Simulation summary

crystal, symmetry, functional, result
CuMn2InSe4, I-42m, r²SCAN+rVV10, rms vibrational amplitude of selenium in the c direction at 298 K 0.117 angstrom; rms vibrational amplitude of selenium in a direction perpendicular to c at 298 K 0.116 angstrom
Sr2Mn3Sb2O2, I4/mmm, r²SCAN, rms vibrational amplitude of oxygen in the c direction at 298 K 0.109 angstrom; rms vibrational amplitude of oxygen in a direction perpendicular to c at 298 K 0.095 angstrom
marcasite FeS2, "Pnnm, No. 58", r²SCAN, root mean square displacement (RMSD) of Fe along the crystallographic a axis at 298 K 0.050 angstrom; b-axis RMS displacement of Fe at 298 K 0.049 angstrom; rms vibrational amplitude of iron in the c direction at 298 K 0.052 angstrom; root mean square displacement (RMSD) of S along the crystallographic a axis at 298 K 0.056 angstrom; b-axis RMS displacement of S at 298 K 0.054 angstrom; rms vibrational amplitude of sulfur in the c direction at 298 K 0.057 angstrom
Zr5Te4, I4/m, r²SCAN, rms vibrational amplitude of zirconium in the c direction at 298 K 0.082 angstrom; rms vibrational amplitude of zirconium in a direction perpendicular to c at 298 K 0.077 angstrom; rms vibrational amplitude of tellurium in the c direction at 298 K 0.079 angstrom; rms vibrational amplitude of tellurium in a direction perpendicular to c at 298 K 0.082 angstrom
triclinic C2H7GdO8S, "P-1, No. 2", r²SCAN+rVV10, root mean square displacement (RMSD) of C along the crystallographic a axis at 298 K 0.105 angstrom; b-axis RMS displacement of C at 298 K 0.107 angstrom; rms vibrational amplitude of carbon in the c direction at 298 K 0.118 angstrom; root mean square displacement (RMSD) of O along the crystallographic a axis at 298 K 0.110 angstrom; b-axis RMS displacement of O at 298 K 0.119 angstrom; rms vibrational amplitude of oxygen in the c direction at 298 K 0.116 angstrom
Cs4Cu3F10, C2, r²SCAN, root mean square displacement (RMSD) of Cs along the crystallographic a axis at 298 K 0.133 angstrom; b-axis RMS displacement of Cs at 298 K 0.137 angstrom; rms vibrational amplitude of cesium in the c direction at 298 K 0.145 angstrom; root mean square displacement (RMSD) of Cu along the crystallographic a axis at 298 K 0.112 angstrom; b-axis RMS displacement of Cu at 298 K 0.114 angstrom; rms vibrational amplitude of copper in the c direction at 298 K 0.119 angstrom
triclinic Y2Co(SO4)2(TeO3)2, "P-1, No. 2", r²SCAN+U, root mean square displacement (RMSD) of O along the crystallographic a axis at 298 K 0.118 angstrom; b-axis RMS displacement of O at 298 K 0.110 angstrom; rms vibrational amplitude of oxygen in the c direction at 298 K 0.108 angstrom
monoclinic C4H4CoN2O6V2, "C2/c, No. 15", r²SCAN+rVV10, root mean square displacement (RMSD) of N along the crystallographic a axis at 298 K 0.100 angstrom; b-axis RMS displacement of N at 298 K 0.109 angstrom; rms vibrational amplitude of nitrogen in the c direction at 298 K 0.129 angstrom; root mean square displacement (RMSD) of H along the crystallographic a axis at 298 K 0.186 angstrom; b-axis RMS displacement of H at 298 K 0.146 angstrom; rms vibrational amplitude of hydrogen in the c direction at 298 K 0.276 angstrom